Simulation summary

1. monoclinic Nd2Zr3N3 (C2/m): r²SCAN (remark: 4f moments left out) net magnetization 0.0 μB per atom
2. tetragonal Zr2O2Te (I4/mmm): r²SCAN net magnetization 0.0 μB per atom
3. ReMnGe2 (P63/mmc): r²SCAN (remark: the magnetic order is undecided) net magnetization 0.7 μB per atom
4. Ga2Ti5N3 (R-3m): r²SCAN net magnetization 0.0 μB per atom
5. hexagonal Pt2SnVSe6 (P6_3/mcm): r2SCAN+rVV10 net magnetization 0.0 μB per atom
6. orthorhombic Tl3SnV4O16 (Pmm2): r²SCAN (remark: the magnetic order is undecided) net magnetization 0.0 μB per atom
7. orthorhombic Mo2CrNi3Si3 (Pnma): r²SCAN net magnetization 0.0 μB per atom
8. La10Co7Ga3 (Pmc21): r²SCAN net magnetization 0.0 μB per atom
9. Fe8GaGe2 (Immm): r²SCAN net magnetization 1.8 μB per atom
10. orthorhombic BaSrZrO4 (Pbcm): r²SCAN net magnetization 0.0 μB per atom
11. monoclinic NiScAlS4 (Cm): r2SCAN+rVV10 net magnetization 0.0 μB per atom
12. monoclinic YMo (P2_1/c): r²SCAN (remark: the magnetic order is undecided) net magnetization 0.1 μB per atom
13. tetragonal HfWRu (I4mm): r²SCAN net magnetization 0.1 μB per atom
14. rhombohedral Ba3Sb2O8 (R-3m): HSE net magnetization 0.0 μB per atom
15. tetragonal LaHfSbO5 (P4/mmm): r2SCAN+rVV10 net magnetization 0.0 μB per atom
16. monoclinic SiP2O7 (C2): r²SCAN net magnetization 0.0 μB per atom
17. orthorhombic Ba3Cu2O5 (P222_1): r²SCAN net magnetization 0.0 μB per atom
18. orthorhombic Cu2MoO3 (Immm): r²SCAN net magnetization 0.0 μB per atom
19. hexagonal RaSnWO6 (P6_3/mmc): r²SCAN net magnetization 0.0 μB per atom
20. cubic Ti3VN4 (Pm-3m): r2SCAN-L net magnetization 0.0 μB per atom
21. CaPtO2 (P4/mbm): r²SCAN net magnetization 0.0 μB per atom
22. monoclinic BaNi2TiO6 (Cm): r2SCAN+U net magnetization 0.1 μB per atom
23. monoclinic Y6O8(O2) (C2/m): r²SCAN net magnetization 0.0 μB per atom
24. tetragonal Fe4Mo3O14 (P4_2/mcm): r2SCAN+U net magnetization 0.0 μB per atom